DFT results

* HfNZr₂ [Cmc2₁], (100) facet, 6.4 Å film: HSE06 calculated bandgap energy 0.00 eV
* HLaO₂ [P2₁/m]: HSE06 calculated bandgap energy 5.47 eV